Simulation summary

At the r2SCAN + spin-orbit coupling level, GaPd2Y (space group Pnma) (crystal structure from r²SCAN, lattice constants ordered c < b < a) shows an areal ballistic conductance for transport normal to the (001) plane of 0.357 ×10¹⁵ S/m², an areal ballistic conductance for transport normal to the (100) plane of 0.364 ×10¹⁵ S/m², an areal ballistic conductance for transport normal to the (010) plane of 0.560 ×10¹⁵ S/m², an areal ballistic conductance for transport normal to the (110) plane of 0.493 ×10¹⁵ S/m², an areal ballistic conductance for transport normal to the (101) plane of 0.365 ×10¹⁵ S/m² and an areal ballistic conductance for transport normal to the (011) plane of 0.461 ×10¹⁵ S/m².
According to HSE06 hybrid DFT, Al7Ca3Cu2 (space group R-3m) (structure optimized with r2SCAN) has an areal ballistic conductance for transport normal to the (0001) plane of 0.337 ×10¹⁵ S/m², an areal ballistic conductance for transport normal to the (10-10) plane of 0.515 ×10¹⁵ S/m², an areal ballistic conductance for transport normal to the (11-20) plane of 0.527 ×10¹⁵ S/m² and an areal ballistic conductance for transport normal to the (10-11) plane of 0.509 ×10¹⁵ S/m².
According to HSE06 hybrid DFT, HfP2 (space group Pnma) (structure optimized with r2SCAN, axes chosen so that c > a > b) has an areal ballistic conductance for transport normal to the (111) plane of 0.117 ×10¹⁵ S/m².
At the DFT (PBEsol) level, IrNbSi (space group Pnma) (structure optimized with r2SCAN, axes chosen so that c > a > b) shows an areal ballistic conductance for transport normal to the (111) plane of 0.181 ×10¹⁵ S/m².